formula & case & method & remark & result \\
\hline
Ru(CH$_{2}$CHCHCH$_{2}$)(CO)$_{2}$* dissociation into Ru(CO)$_{2}$* and CH$_{2}$CHCHCH$_{2}$* on Ru(0001) & - & harmonic transition-state theory on r2SCAN+rVV10//rev-vdW-DF2 & the same calculation in rev-vdW-DF2 missed its lab check on barriers; a ligand is bound by another atom than usual; the saddle has no imaginary mode on a rigid slab & log10 of the backward rate constant in s⁻¹ (300 °C, per site at unit coverages) 6.9 \\
the reaction CH3CH(CH2)NCCH3* → CH3C(CH2)NCCH3* + H* on Co/Si-terminated CoSi2(110) & - & harmonic transition-state theory on RPBE//rev-vdW-DF2 & the surface itself rearranges & log10 of the backward rate constant in s⁻¹ (300 °C, per site at unit coverages) 7.3 \\
the reaction SiI3OCH(CH2N(CH3)2)(CH3)* → dmap* + SiI3* on Ni/Si-terminated NiSi(010) (axes b < a < c) & dmap: 1-dimethylamino-2-propoxide & harmonic transition-state theory on optB88-vdW//rev-vdW-DF2 & the same calculation in rev-vdW-DF2 missed its lab check on barriers; an adsorbate has partly split; the path may rise further; it probably has a faster way to split; only an estimate, as no saddle converged & log10 of the backward rate constant in s⁻¹ (300 °C, per site at unit coverages) -2.5 \\
the reaction Hf(NH3)Cp2Cl2* → Hf(HCl)(NH2)Cp2Cl* on Hf/N-terminated HfN(100) & - & harmonic transition-state theory on rev-vdW-DF2 & this method missed its lab check on barriers; an adsorbate's ring lies on the surface, and has nearly left its metal; the barrier may be far too high, as the path may not begin at the reactant's lowest pose; only an estimate, as no saddle converged & log10 of the backward rate constant in s⁻¹ (300 °C) -7.2 \\
the reaction Rh(cod)(Cp)* + O* → Rh(cyclo[CH2CH2CHCHCH2CHCHCH])(Cp)* + OH* on Rh(100) & cod: 1,5-cyclooctadiene & harmonic transition-state theory on optB88-vdW//rev-vdW-DF2 & the same calculation in rev-vdW-DF2 missed its lab check on barriers; an adsorbate's ring lies on the surface, and has nearly left its metal; a lower path, on which other bonds change too, may exist & log10 of the backward rate constant in s⁻¹ (300 °C, per site at unit coverages) -13.4 \\
elementary step SiH$_{3}$CH$_{3}$* → SiH$_{2}$CH$_{3}$* + H* on RuSi(110) (CsCl structure, Ru/Si termination) precovered with 7.2 Cl nm⁻² & 0.97 nm² cell & harmonic transition-state theory on r2SCAN+rVV10//rev-vdW-DF2 & the same calculation in rev-vdW-DF2 missed its lab check on clean surfaces' barriers; the surface itself rearranges; the layer rearranges into a higher form than its reference, and a lower one may exist & log10 of the backward rate constant in s⁻¹ (300 °C, per site at unit coverages) 7.3; log10 of the reaction probability per collision from the gas (300 °C, if the layer doesn't block it) -0.7 \\
CH$_{3}$CH$_{2}$I* → CH$_{2}$CH$_{2}$I* + H* on Mo(110) precovered with 10.7 CO/nm² & 1.12 nm² cell & harmonic transition-state theory on RPBE//rev-vdW-DF2 & the barrier may be too high, as the path starts above the reactants' lowest state; further bonds break past the saddle & log10 of the backward rate constant in s⁻¹ (300 °C, per site at unit coverages) 13.1; log10 of the reaction probability per collision from the gas (300 °C, if the layer doesn't block it) -32.6 \\
dissociation of adsorbed CH$_{3}$CH$_{2}$I to adsorbed CH$_{3}$CHI and H on Ir(111) with 3.1 preadsorbed acetylacetonate ligands per nm² & 1.61 nm² cell, acac: acetylacetonate & harmonic transition-state theory on optB88-vdW//rev-vdW-DF2 & the same calculation in rev-vdW-DF2 missed its lab check on clean surfaces' barriers; the layer rearranges into a higher form than its reference, and a lower one may exist; the layer rearranges into a lower form than its reference; the layer has a lower arrangement that the search missed; the search may have missed a lower arrangement of the layer & log10 of the backward rate constant in s⁻¹ (300 °C, per site at unit coverages) 2.6 \\
the reaction Ti(cyclo[CCHCHCHCH])Cl3* → TiCl3* + cyclo[CCHCHCHCH]* on Si-terminated C49-TiSi2(021) (axes a < c < b) & - & harmonic transition-state theory on optB88-vdW//rev-vdW-DF2 & the same calculation in rev-vdW-DF2 missed its lab check on barriers; the surface itself rearranges; the saddle has no imaginary mode on a rigid slab; a much lower path may exist; DFT didn't follow the whole path & log10 of the backward rate constant in s⁻¹ (300 °C, per site at unit coverages) 4.9 \\
*RuH(PF$_{3}$)$_{2}$ → *Ru(PF$_{3}$)$_{2}$ + *H on the Al/Ru-terminated RuAl(110) facet & - & harmonic transition-state theory on optB88-vdW//rev-vdW-DF2 & the same calculation in rev-vdW-DF2 missed its lab check on barriers; a pose with a barely broken bond is lower; the saddle has no imaginary mode on a rigid slab & log10 of the backward rate constant in s⁻¹ (300 °C, per site at unit coverages) 9.8 \\
SiCl$_{2}$I* → SiCl$_{2}$* + I* on the Mo/Si-terminated (110) surface of tetragonal MoSi$_{2}$ & - & harmonic transition-state theory on rev-vdW-DF2 & this method missed its lab check on barriers & log10 of the backward rate constant in s⁻¹ (300 °C, per site at unit coverages) 11.8 \\
Si$_{2}$H$_{6}$* scission to SiH$_{3}$SiH$_{2}$* + H* on Si-terminated PtSi (011) (axis convention b < a < c) precovered by 5.1 F nm⁻² & 1.58 nm² cell & harmonic transition-state theory on optB88-vdW//rev-vdW-DF2 & the same calculation in rev-vdW-DF2 missed its lab check on clean surfaces' barriers & log10 of the backward rate constant in s⁻¹ (300 °C, per site at unit coverages) 10.5 \\
dissociation of adsorbed SiBr$_{3}$CH$_{3}$ to adsorbed SiBr$_{3}$ and CH$_{3}$ on Sc/Si-terminated ScSi(010) (c < a < b setting) & - & harmonic transition-state theory on optB88-vdW//rev-vdW-DF2 & the same calculation in rev-vdW-DF2 missed its lab check on barriers; it probably has a faster way to split; only an estimate, as no saddle converged; a reactant or product has no intact minimum & log10 of the backward rate constant in s⁻¹ (300 °C, per site at unit coverages) 4.0 \\
the reaction N2O* → N2* + O* on Pt(111) & - & harmonic transition-state theory on RPBE//rev-vdW-DF2 & - & log10 of the backward rate constant in s⁻¹ (300 °C, per site at unit coverages) -5.4; log10 of the reaction probability per collision from the gas (300 °C) -11.7 \\
reaction Si$_{3}$H$_{8}$* → SiH$_{3}$SiHSiH$_{3}$* + H* on Ni-terminated δ-Ni$_{2}$Si(100) (axes b < a < c) precovered with 13.4 Si per nm² & 1.05 nm² cell & harmonic transition-state theory on rev-vdW-DF2 & this method missed its lab check on clean surfaces' barriers; the surface itself rearranges & log10 of the backward rate constant in s⁻¹ (300 °C, per site at unit coverages) -2.7 \\
HCl(ad) → Cl(ad) + H(ad) on the Si-terminated NbSi$_{2}$(10$\bar{1}$2) slab pre-dosed with 13.7 O per nm² & 1.53 nm² cell & harmonic transition-state theory on r2SCAN+rVV10//rev-vdW-DF2 & the same calculation in rev-vdW-DF2 missed its lab check on clean surfaces' barriers; the surface itself rearranges; the layer rearranges into a lower form than its reference; the layer has a lower arrangement that the search missed; counts from the reactant's rearranged layer; the top may be too high, as its layer is in a higher form than the reactant's; may include a further rebuilding of the surface; a lower path, on which other bonds change too, may exist; no saddle, as the path falls straight to the products & log10 of the backward rate constant in s⁻¹ (300 °C, per site at unit coverages) -10.0 \\
reaction step from Zn(C$_{2}$H$_{5}$)$_{2}$* and WCl$_{5}$* to Zn(C$_{2}$H$_{5}$)$_{2}$Cl* and WCl$_{4}$* on the W(110) facet & - & harmonic transition-state theory on r2SCAN+rVV10//rev-vdW-DF2 & the same calculation in rev-vdW-DF2 missed its lab check on barriers; a bond is so stretched that an adsorbate may be little more than its pieces; only an estimate, as no saddle converged & log10 of the backward rate constant in s⁻¹ (300 °C, per site at unit coverages) 13.1 \\
surface reaction NH$_{3}$_ads + O_ads → NH$_{2}$_ads + OH_ads on Al-terminated NiAl(100) & - & harmonic transition-state theory on rev-vdW-DF2 & this method missed its lab check on barriers & log10 of the backward rate constant in s⁻¹ (300 °C, per site at unit coverages) 8.8 \\